First-principles data

hybrid DFT (HSE06) predicts that a neutral Cl interstitial in RbCrCl3 (space group P-1) (30-atom cell, from the pure elements) (remark: not the ground state) has a defect formation energy of -0.60 eV.